Computed values

Formula  Symmetry  Case  Theory  Remark  Result
cubic AlCo  Pm-3m  interstitial O (O_i) diffusion, rate-limiting transition state for 3D diffusion, O with 2 Al and 4 Co neighbors  DFT-r2SCAN  run without spin, though r2SCAN would give the crystal moments; rough, from a coarse k-mesh  relaxation volume ΔV_rel 11.2 Å3
the reaction Ni(tmeda)(C2H5)Cl* → Ni(tmeda)(C2H4)Cl* + H* on Al/Ni-terminated NiAl(110)  -  tmeda: tetramethylethylenediamine  optB88-vdW//rev-vdW-DF2  this method puts whole depositions too far uphill; a bond is so stretched that an adsorbate may be little more than its pieces  reaction energy at infinite separation of the adsorbed species -0.29 eV